DFT results

## Mo2SSe2Te (space group P3m1), +1.5% biaxial strain in the (0001) plane
GW (G₀W₀@PBE) results
remark: doubtful
computed Eg: 0.97 eV

## cubic antiperovskite Na3OCl, +2% biaxial strain in the (001) plane
DFT (LDA) results
calculated density: 2.293 g/cm³
average nearest-neighbor distance ⟨dNN⟩: 2.390 Å
shortest Cl–neighbor distance in the first coordination shell: 3.122 Å
first-shell Cl bond distance (max.): 3.164 Å
strain perpendicular to the (001) plane: -0.689 %